Simulation summary

crystal; case; functional; remark; result
AlN(0001) surface terminated by NH2 on three quarters of the top Al and by NH3 on the remaining quarter; MoF6 adsorbed, A = 1.00 nm² per cell; ωB97M-V//r2SCAN+rVV10; "not checked against measurements; includes a surface proton's move; the polar slab has an unscreened field"; molecular adsorption energy (negative if bound) -1.51 eV
reaction RhO(EtCp)* → Rh(EtCp)* + O* on Rh(111); -; rev-vdW-DF2; this method puts whole depositions too far uphill; reaction energy (each species adsorbed separately) -0.26 eV